Simulation summary

crystal; system; theory; remark; result
Hf in place of one Si atom 4.4 Å below the Si-terminated tetragonal MoSi2(112) surface; -; r²SCAN+rVV10 on rescaled rev-vdW-DF2 geometries; the same calculation in rev-vdW-DF2 missed its lab check on pure metals; substitution energy (Hf taken from solid Hf, Si returned to solid Si) 1.15 eV
substitutional Ag on one Si site 0.6 Å below the Si-terminated C54-TiSi2(111) surface; axis convention a < b < c; BEEF-vdW on rescaled rev-vdW-DF2 geometries; "the same calculation in rev-vdW-DF2 missed its lab check on pure metals; the clean surface is partly reconstructed; metastable, as a structure with a displaced host atom lies lower"; "substitution energy (Ag taken from solid Ag, Si returned to solid Si) 0.95 eV; segregation energy (from the like site 4.4 Å deep, negative if this site is favored) -1.21 eV"